First-principles data

Compound & Symmetry & Theory & Remark & Result \\
\hline
Au4ZrMg3 & P4/mmm & r2SCAN & - & shear modulus G 36.6 GPa; E 98.0 GPa; Poisson's ratio (μ) 0.34; density 10.9 g/cm³; bulk modulus (K) 101 GPa; A^U 1.9 \\
Y6Ge3S14 & P3 & r2SCAN & - & in-plane (ab) electron effective mass 2.5 m_0; c-axis electron effective mass 0.43 m_0 \\
Bi2AcK3S6 & C2/m & r²SCAN shifted to the HSE06 gap+SOC & - & refractive index along c* at a wavelength of 589 nm 2.68; n_b(589 nm) 3.00; refractive index for 589 nm light polarised parallel to the a-axis 3.00 \\
BaAu4Si2 & Cmmm & r2SCAN & - & ħω_p (intraband, unscreened) 5.37 eV; lowest of the three principal unscreened plasma energies 5.21 eV; lowest-energy plasmon 11.89 eV; solar-weighted absorptance of an optically thick sample 42 %; fraction of daylight transmitted by a 10-nm-thick film 25 %; hyperbolic spectral bandwidth Δ(ħω) 0.00 eV \\
Co2YGeB & I4mm & r2SCAN & - & ħω_p (intraband, unscreened) 4.40 eV; lowest of the three principal unscreened plasma energies 3.59 eV; lowest-energy plasmon 14.90 eV; solar-weighted absorptance of an optically thick sample 47 %; fraction of daylight transmitted by a 10-nm-thick film 32 %; hyperbolic spectral bandwidth Δ(ħω) 0.00 eV \\
HfPtSi & Pnma & r2SCAN & - & stiffness coefficient c44 119 GPa; stiffness coefficient c55 118 GPa; stiffness coefficient c66 125 GPa \\
Pd9Mg2Sb & P4/mmm & r2SCAN & - & stiffness coefficient c11 177 GPa; stiffness coefficient c12 135 GPa; stiffness coefficient c13 136 GPa; stiffness coefficient c33 175 GPa; stiffness coefficient c44 71.2 GPa; stiffness coefficient c66 66.3 GPa \\
Fe2Sm2O3Se2 & I4/mmm & r2SCAN & - & average Bader volume of Sm 16.5 Å3; average Bader volume of Fe 10.5 Å3; average Bader volume of O 12.6 Å3; average Bader volume of Se 28.1 Å3 \\
ScPdZn2 & Fm-3m & r2SCAN & - & minimum Pd–Zn interatomic distance 2.72 Å; minimum Sc–Zn interatomic distance 2.72 Å \\
DyErAg2O4 & P-3m1 & HSE06 & 4f levels left out & computed E_g 3.73 eV \\
zirconium oxysulfate & C2/c & r2SCAN & - & band gap pressure coefficient 22.9 meV/GPa; computed slope of E_g versus the natural logarithm of volume -1.05 eV; computed derivative of the smallest direct gap with respect to ln V -1.04 eV; bulk modulus (K) 45.9 GPa \\
CsAcZnO3 & P21/m & r²SCAN shifted to the HSE06 gap & - & direct-transition absorption onset at α = 1 × 10⁴ cm⁻¹ 3.95 eV; computed absorption threshold measured from the band-gap energy 0.39 eV; direct-transition absorption onset at α = 10 × 10⁴ cm⁻¹ 4.81 eV; absorption coefficient at 589 nm from direct transitions 0.00 per μm; photovoltaic efficiency limit of a 0.5 μm film from direct optical transitions 0.1 % \\